Simulation summary

With optB88-vdW, we obtain for tetragonal SnGa (space group I-4m2) (remark: without LO-TO splitting) a highest zone-center phonon of 127 cm-1.
Calculations on orthorhombic PbBaAsI (space group Pmm2) with TPSS yield a volume of 51.5 Å³/atom.
With TASK, we obtain for wurtzite GaP (space group P63mc) (-1% biaxial strain in the (0001) plane) a hole mass (harmonic mean over directions) of 0.302 m_e. Experimentally, unstrained GaP (F-43m) has a hole mass of 0.67 m_e (300 K).
Calculations on rhombohedral Sr2NCl (space group R-3m) ((0001) in-plane biaxial strain of -1%) with CHGNet 0.3.0+D3(BJ) (machine-learned potential) yield a lowest optical phonon at the zone centre (negative if imaginary) of 72.97 cm⁻¹.
With DFT (PBEsol), we obtain for TaNbAl6 (space group C2/m) (+0.8% uniaxial strain along [001]) a density of states within about 0.4 eV of the Fermi level of 0.169 states/eV per atom, an energy relative to the unstrained cell of 0.768 meV/atom and a uniaxial stress, positive in tension of 2.054 GPa.
With DFT (PBE), we obtain for GeSi4C4Sn (space group Imm2) (+2% biaxial strain in the (001) plane) a volume of 13.5 Å³/atom.
Calculations on Hg4BeSeTe4 (space group R3m) with revPBE+D3(BJ) yield a volume of 31.2 Å³/atom.
With SevenNet-l3i5 (machine-learned potential), we obtain for cubic AlGaCo (space group F-43m) a shear modulus (Hill average) of 26.93 GPa, a Young's modulus (Hill average) of 74.47 GPa, an elastic constant C11 of 136.9 GPa, an elastic constant C12 of 90.12 GPa, an elastic constant C44 of 29.58 GPa and a Poisson's ratio (Hill average) of 0.383.